We ran HSE06 hybrid DFT on a 2D sheet of gallium(II) selenide (GaSe) (double layer, interlayer rotation 180°, Se–Se eclipsed across the interface) and found that its electron affinity is 3.41 eV. When a 2D sheet of tin(IV) sulfide (SnS2) (bilayer, parallel stacking, S over Sn) is calculated with PBE+D3(BJ), the electron affinity is 5.38 eV.